Simulation summary

With rSCAN, we obtain for CuAu-I ordered InGaAs2 (P-4m2) a min. optical phonon freq. at Γ (imag. as negative) of 48.94 1/cm. Calculations on Fe5Co (P-3m1) with MACE-MPA-0 (machine-learned potential) yield a volume of 11.8 Å³ per atom.